Computed values

Task: estimate the PET-OMat-S (machine-learned potential) result for LiAgAl2TeSe3 (Cm).
Answer: bulk modulus K 42 GPa

Q: What does SevenNet-0 (machine-learned potential) give for Ca6SnPbNF (F-43m)?
A: The bulk modulus K is 42 GPa.

Task: estimate the r²SCAN result for La4RuIrAg2 (Pm).
Answer: volume 26.7 Å3/atom

Task: estimate the HISS result for Ta2PdSb3 (P-4m2).
Answer: density of states within about 0.4 eV of the Fermi energy 0.465 states/eV per atom